Computed values

Calculations on the SnPbSeTe (100) surface (space group P4/nmm) (film thickness 4.4 Å) with DFT-LDA yield an ionization energy of 4.78 eV.
Calculations on CuPd₃ (space group Pm3̄m) with MEAM (force field) yield a shear modulus (Hill average) of 50.41 GPa, a Young's modulus (Hill average) of 138.6 GPa, a highest zone-centre vibration of the computed cell of 210.2 cm⁻¹, an energy of mixing from Pd and Cu in the Fm-3m structure of -75.22 meV/atom, a Poisson's ratio (Hill average) of 0.375 and a longitudinal speed of sound in a polycrystal of 4.679 km/s.
Calculations on an isolated sheet of gallium monosulfide (space group R3̄m) (number of layers: 1) with PBE+D3 yield an electron affinity of 3.85 eV.
Calculations on a neutral Ge antisite on the Si site in ordered MgGe₀.₅Si₀.₅N₂ (space group Pc) (32-atom supercell, referenced to the pure elements) with revPBE+D3(BJ) (remark: doubtful: it includes the strain energy of another functional's geometry) yield a defect formation energy of 2.56 eV.
Calculations on a neutral N vacancy (next to 1 La and 5 Y) in LaY3N4 (space group Cmmm) (32-atom cell, from the pure elements) with PET-OMat-S+D3(BJ) (machine-learned potential) yield a defect formation energy of 3.30 eV.
With DFT-LDA, we obtain for a substitutional F impurity at the N site (next to 6 Mo) in VMo₃N₄ (space group P3̄m1) (6.25% F doping, -1% biaxial strain in the (0001) plane) a density of states within about 0.4 eV of the Fermi level of 0.452 states/eV per atom.
Calculations on the KHg₂ (100) surface (space group Imma) (film thickness 7.6 Å) with r²SCAN yield a mean distance to the nearest neighbour of 3.247 Å, a distance between the film's outermost nuclei of 5.340 Å and a shortest distance between two atoms of 3.074 Å.
Calculations on a substitutional N impurity at the S site in ordered Cd₀.₅Zn₀.₅S₀.₅Se₀.₅ (space group Pmm2) (1 of 8 replaced) with GGA-PBEsol yield a lattice constant a of 3.931 Å, a lattice constant b of 4.022 Å, a lattice constant c of 5.766 Å, a mean distance from the doped site to its 4 nearest neighbours of 2.055 Å and a change in volume per atom of -3.059 %.
Calculations on Pd4Se7S (space group R3) with GGA-PBE yield a density of 6.929 g/cm³, a mean distance to the nearest neighbour of 2.456 Å, a lattice constant a of 8.821 Å, a lattice constant c of 10.78 Å, a mean distance from Se to its 4 nearest neighbours of 2.567 Å and a mean distance from S to its 4 nearest neighbours of 2.506 Å.
Calculations on the TaWN₂ (112̄0) surface (space group P3m1) (film thickness 9.1 Å) with GGA-PBE (remark: doubtful: the cells may differ in a second way, such as a distortion that only some of them made, so their differences needn't come from the stated change) yield a density of states within about 0.2 eV of the Fermi level of 0.415 states/eV per atom.
Calculations on the C49 titanium disilicide (001) surface (space group Cmcm) (film thickness 3.6 Å) with GGA-PBEsol yield a density of states within about 0.2 eV of the Fermi level of 0.708 states/eV per atom.
With HSE, we obtain for an isolated sheet of InSbTe₃ (remark: doubtful: the step to a band edge, which was taken from another method's bands, may not hold here) a work function of 5.11 eV.